At the r²SCAN+rVV10 level, Rh(100) + 13.9 S/nm² (adsorbed on the bare surface) (1.15 nm² cell) (remark: a rebuilt layer, which a real surface needn't reach; its electronic state is in doubt; r2SCAN+rVV10's magnetism here may be an artefact) shows a q_S from Bader charge analysis, averaged over added S with 4 Rh in the first coordination shell of -0.31 e and a d(S-Rh), mean for added S bonded to 4 Rh of 2.291 Å.
According to HSE06-D3(BJ) on r²SCAN+rVV10 geometries, a bilayer of GaSe-type GaInS2 (S-Ga-In-S from the bottom) on GaSe-type GaInS2 (S-In-Ga-S from the bottom) midway between AbbA BccB and AbbA CaaC stacking (sites lettered from the bottom, anions in capitals) (remark: not checked against measurements; sensitive to the layer spacing, which this method didn't relax) has an E_rel (reference: AbbA BccB stacking) of 22.69 meV per unit cell.
At the r²SCAN level, the (H_i + Mg_Ti) complex in rutile TiO2 (P4_2/mnm) (charge -1) (remark: such values missed their lab check) shows an initial-state O 1s core-level binding energy shift relative to the pristine crystal for an atom 1.1 Å from the defect center of 0.39 eV, an initial-state O 1s core-level binding energy shift relative to the pristine crystal for an atom 1.8 Å from the defect center of -0.23 eV, an initial-state O 1s core-level binding energy shift relative to the pristine crystal for an atom 2.2 Å from the defect center of -0.32 eV, an initial-state O 1s core-level binding energy shift relative to the pristine crystal for an atom 2.5 Å from the defect center of -0.32 eV, an initial-state O 1s core-level binding energy shift relative to the pristine crystal for an atom 2.7 Å from the defect center of -0.06 eV and an oxygen 1s initial-state core-level shift (CLS) in binding energy with respect to the pristine crystal, for the one atom with the lower value among 2 inequivalent types 2.8 Å from the center of the defect of -0.19 eV.
At the HSE06 on r²SCAN geometries level, CdTe (F-43m) with Na on 6.25% of the Cd sites (9.0×10²⁰ cm⁻³) (periodic array of neutral dopants, at the undoped r2SCAN+rVV10 lattice, no spin-orbit coupling) (remark: not checked against measurements) shows a hole–dopant scattering potential (rms matrix element × cell volume) for states 0.68 Å⁻¹ apart and 0.19 eV from the band edge of 45 eV Å³.
At the r²SCAN level, B on Ga's site next to Mn on Ga's site in wurtzite GaN (P63mc) (charge 0, C1 symmetry, local vibrational mode: the 9th highest of 9, in a phonon gap) shows a kinetic energy fraction of the mode localized on a Mn atom near the defect of 0.03 and a fractional contribution to the kinetic energy of the mode from one nitrogen atom located 1.68 Å from the defect boron of 0.03.
At the r²SCAN+rVV10 level, one V atom on free-standing monolayer 1H-MoS2 with Nb in place of one Mo (remark: not checked against measurements; assumes that the spin changes freely) shows a penetration barrier through the sheet from the landing site of 3.79 eV.
At the DD-PBE0 on HSE06 geometries level, the (V_O + P_Si) complex in hafnon (HfSiO4) (charge 0, spin 1/2, about Cs symmetry, nucleus: Hf with 7 O at 2.11 to 2.28 Å, 3.58 Å from the atom with the most spin) (remark: this charge is never the stable one) shows a net spin within the atom's Voronoi cell of 0.197 electrons.
At the DD-RSH-CAM level, B_i in Bi3SbTe6 (R-3m) (an ordered alloy) (remark: a lower state may be missing; spin-orbit coupling matters here, and is left out; a charge may not be stable; this method missed its lab check) shows a (3+/1+) charge transition level above the VBM of 0.26 eV and a (3+/1+) charge transition level below the CBM of 0.30 eV.
At the rev-vdW-DF2//r²SCAN+rVV10 level, the ligand transfer O* + SOBr2 → O-SOBr* + Br*, which hands Br to a top Mg atom (originally bonded to 5 O) on adsorbate-free MgO(100) (1.41 nm² cell) (remark: not checked against measurements; the ligand ends on another atom) shows a forward activation barrier starting from the adsorbed reactant of 0.62 eV, a TS energy relative to separated reactants of -0.53 eV and a reverse barrier (from the adsorbed state) of 0.93 eV.
According to HSE, Cd on B's site in Al7BN8 (Cm) (an ordered alloy) (remark: a charge may not be stable; the carriers may be the host's own; not checked against measurements) has a lowest stable charge state of -3 e.
According to GGA-PBEsol, a-Ru30Ta45C25 (melt-quenched) (remark: a learned potential made the glass) has a typical distance from C to the nearest atom of the same element of 3.00 Å, a typical C-to-nearest-Ru distance of 2.09 Å, a typical C-to-nearest-Ta distance of 2.14 Å, a typical distance from Ru to the nearest atom of the same element of 2.66 Å, a typical Ru-to-nearest-Ta distance of 2.59 Å and a typical distance from Ta to the nearest atom of the same element of 2.88 Å.
At the HSE06 on r²SCAN+rVV10 geometries level, tetragonal (P42/nmc) HfO2 with Gd on 6.25% of the cation sites and F on 3.12% of the anion sites (stress-free, one quasi-random Hf30Gd2O62F2 cell) (remark: the same calculation in r2SCAN+rVV10 missed its lab check) shows a ΔE vs. Pca2_1 of 64.4 meV per formula unit.
According to r²SCAN, a Ga atom (bonded to 4 O; to 5 O without the defect; 3.29 Å from the defect) at an O vacancy holding one H (charge -1; as H on metal; the missing O was bonded to 2 In and 1 Ga; nearest metals Ga at 1.5 Å, In at 1.8 Å, In at 2.3 Å, Ga at 3.0 Å and Ga at 3.3 Å) in amorphous indium-gallium oxide (1:1 In:Ga) (remark: not checked against measurements; a learned potential made the glass; it may ionize in a larger cell; metals trap two of the electrons, and in HSE06 such forms are almost never as stable as charge +1; without the cell's charged background, about 0.2 eV higher per unit of positive charge; with the core hole its sign may differ) has an initial-state Ga 1s core-level shift (CLS) from the mean Ga binding energy in the defect-free film of 0.31 eV and an initial-state contribution to the Ga 1s binding energy shift, referenced to the same atom with no defect present of -0.14 eV.
According to rev-vdW-DF2, an ordered monolayer of the amine C6H7N (R-NH2 → RNH2*, R = phenyl) on adsorbate-free β-phase Ga2O3(010) (4.37 molecules per nm², 3 per cell) (remark: this kind of calculation missed its lab check; such changes were mostly too negative) has a ΔWF upon coating (vacuum-level offset, band bending not included) of -2.16 eV.
At the PBEsol ΔSCF on r²SCAN+rVV10 geometries level, an N atom (in C16H41HfN4; bonded to 2 C and Hf; one of 3 alike) of reacted Hf(NEt2)4 (turned into C16H41HfN4 (with H from the slab, on O)) on OH/H-terminated Si(100)-(2×1) (one of each per dimer, all OH on the same side of the dimer row) (coverage 0.42 per nm²) (remark: not checked against measurements; the surface is metastable, as it has a lower form; other products may be lower) shows a ΔBE N 1s vs. TDEAH(g), N bonded to 2 C and Hf of -0.52 eV.
According to HISS, the (V_As + N_As) complex in zinc-blende GaAs (net spin 1 μB at charge 0 and 0 μB at charge -1, in a metastable form at charge 0) (remark: one charge is never the lowest (negative U); one vibration describes it poorly; such barriers missed their lab check, and real ones can be far lower) has a classical activation energy for electron capture at charge 0, from the CC diagram of 0.07 eV, a nonradiative electron capture barrier in the Marcus approximation, charge state 0 before capture of 0.00 eV and a nonradiative hole capture barrier in the Marcus approximation, charge state -1 before capture of 0.04 eV.
According to rev-vdW-DF2, the conversion of adsorbed CH3CH(CH3)OH to adsorbed CH3CH(CH2)OH plus adsorbed hydrogen on Ru(0001) covered beforehand by 1.3 DMPD per nm² (1.59 nm² cell, dmpd: 2,4-dimethylpentadienyl) (remark: this method missed its lab check on clean surfaces' barriers) has a forward barrier Ea,fwd, referenced to the adsorbed reactant of 0.68 eV.
According to LC-ωPBE-D3(BJ)/SMD//B3LYP-D4, Ge–H bond rupture in aqueous medium with F⁻ as the etching species (SiGe represented by the cluster Ge(GeH3)(SiH3)2–H) (3 further explicit waters, etchant at 1 mol/L, direct path with no adduct) (remark: this method missed its lab check; ωB97M-V's barriers for Ge and SiGe are far above those from measured etch rates) has a Gibbs free energy of activation ΔG‡ at 25 °C for the greatest climb from the reactants or any previously reached minimum of 189.3 kJ/mol and a log₁₀(k_TST/s⁻¹) per bond (25 °C, [etchant] = 1 M) of -20.4.
According to r²SCAN with semicore states, a Zn atom (bonded to 5 O at 1.92 to 2.37 Å) in amorphous In-Ga-Zn-O (In:Ga:Zn = 3:2:1) (defect-free, quenched sample 8) (remark: such values missed their lab check; a learned potential made the glass) has a ⁶⁷Zn quadrupole coupling constant (C_Q) of 14.2 MHz.
According to r²SCAN, Ir_C in Si2CN4 (Aea2) has a nearest-neighbour Ir–N distance, charge state -1 of 1.70 Å, an Ir off-site displacement, q = -1 of 0.87 Å, a nearest-neighbour Ir–N distance, charge state -2 of 1.78 Å, an Ir off-site displacement, q = -2 of 1.16 Å, a nearest-neighbour Ir–C distance, charge state -4 of 1.96 Å and an Ir off-site displacement, q = -4 of 1.79 Å.
At the r²SCAN level, Sr-doped, O-deficient Pca2_1 ZrO2 with Sr on 3.12% of cation sites and O vacancies on 1.56% (charge-compensating) plus 3.12% (uncompensated) of the O sites (stress-free, one quasi-random Zr31SrO61 cell, single domain, axis 1 the long one and 3 along the polarization as counted from fluorite) (remark: not checked against measurements) shows a piezoelectric tensor component e33 of -1.61 C/m², a piezoelectric tensor component e31 of -1.38 C/m², a piezoelectric tensor component e32 of -1.71 C/m², a piezoelectric tensor component e15 of -0.21 C/m² and a piezoelectric tensor component e24 of 0.66 C/m².
At the r²SCAN level, Ag_i in HfZrO4 (P-1) (an ordered alloy) (remark: this charge state isn't settled) shows a net atomic charge of Ag from Bader analysis, defect charge state -2 of -0.32 e.
At the r²SCAN level, a Si vacancy near the SiO2/Si0.75Ge0.25(110) interface (Si0.75Ge0.25 strained to Si) (8.7 Å into the Si0.75Ge0.25 from interface 1, at a site bonded to 4 Si) (remark: one site in one model; a nearby site is lower; a lower state of another sort isn't counted; the same calculation in HSE06 missed its lab check) shows an Et − Ev (0/-1), Si0.75Ge0.25 of 0.29 eV and an Et − Ev (-1/-2), Si0.75Ge0.25 of 0.41 eV.
At the r²SCAN+rVV10 level, a 2-atom niobium cluster supported on bare β-Si3N4(0001) (lowest flat-lying form) (remark: the surface is metastable, as it has a lower form; the flat form isn't level) shows a shortest intracluster Nb–Nb distance of 2.57 Å, a shortest adsorbate–N(surface) distance of 1.99 Å, a total Bader charge of the cluster of 2.20 e, a sum of the Hirshfeld spin moments of the cluster atoms of 1.8 Bohr magnetons and an E_adh (vs. isolated cluster at its as-adsorbed geometry, positive if bound) of 10.70 eV.
According to rev-vdW-DF2, a bilayer of GaSe-type GaInS2 (S-Ga-In-S from the bottom) on GaSe midway between AbbA BccB and AbbA CaaC stacking (sites lettered from the bottom, anions in capitals, strained to a common lattice) (remark: not checked against measurements; sensitive to the choice of valence shells) has an E_rel (reference: AbbA BccB stacking) of 16.33 meV per unit cell and a perpendicular distance between facing atomic planes of neighbouring layers of 3.259 Å.
According to rev-vdW-DF2, MoCl5 adsorbed on the I-precovered (5.6 nm⁻²), Si-terminated (112) surface of tetragonal MoSi2 (1.24 nm² cell) (remark: the surface itself rearranges; the layer rearranges into a higher form than its reference, and a lower one may exist; the search may have missed a lower arrangement of the layer) has a closest Cl(ads)–Si(surf) contact of 2.21 Å and a longest Mo-Cl bond length in the adsorbate of 2.61 Å.
At the transition-state theory with Eckart tunneling on ωB97M-V//ωB97X-D3(BJ) level, the gas-phase protolysis MoH2Cp2 + CH3CH(CH3)OH → MoH(CH3CH(CH3)O)Cp2 + H2 (remark: this method missed its lab check on rates) shows a log₁₀ reaction probability per collision (100 °C, high-pressure limit) of -37.5, a log₁₀ reaction probability per collision (200 °C, high-pressure limit) of -30.9, a log₁₀ reaction probability per collision (300 °C, high-pressure limit) of -26.5 and a log₁₀ reaction probability per collision (400 °C, high-pressure limit) of -23.4.
According to GGA-PBEsol, the band of the antisymmetric Si-C stretch of CH3 bonded to Si (mixed with the skeletal bend at Si bonded to two C, Cl and O; rock of CH3 bonded to Si; one mode per cell) at the reacting site after the step O-H* + SiMe3Cl → O-SiMe2Cl* + CH4 on (101)-oriented alpha-cristobalite SiO2 with 4.9 Q3 Si-OH surface sites per nm² (1.6 nm² cell) (remark: not checked against measurements; the product may have lower forms) has a surface-normal component of the infrared intensity per cell of 1.8 km/mol.
According to r²SCAN+rVV10, the P21/c monoclinic phase of HfO2 with Nd dopants at 6.25% of cation sites and charge-neutralizing O vacancies at 1.56% of sites (clamped to the polar phase's (001) plane at 0% biaxial strain, in its own lowest orientation, one quasi-random Hf30Nd2O63 cell) has a mean qB(Nd) of 2.19 e, a mean qB(Hf) of 2.72 e and a mean qB(O) of -1.36 e.
According to binary-encounter-Bethe (BEB) theory on G0W0 levels//ωB97X-D3(BJ), gaseous WCl(NH2) (name: amidochlorotungsten) (remark: not checked against measurements; a ground state's spin is unsure) has a peak total electron-impact ionisation cross-section of 13.0 Å² and an electron energy at the ionization cross section maximum of 66 eV.
According to r²SCAN, Nb migration by the vacancy mechanism in Ta2AlC (P63/mmc) (on Al's site, paired with a vacancy of Al) (remark: this method missed its lab check; diffusion in real samples may be far faster) has an activation energy of diffusion with equilibrium vacancies, referenced to bulk Al of 4.35 eV.
According to PBEsol on r²SCAN geometries, the recoil ejection of GeBr from the surface of bare p(2×2) buckled-dimer (100) surface of germanium modified by adding 0.8 HBr per square nanometer (kick along the outward normal to the group GeBr as a whole, which has 3 Ge-Ge bonds to the surface and whose Ge lies 2.23 Å below the highest atom, 1.28 nm² cell at 0 K) (remark: the same calculation in r2SCAN missed its lab check on differences between elements' cohesive energies) has an energy cost of removing a neutral GeBr group with both fragment and surface held rigid of 4.89 eV.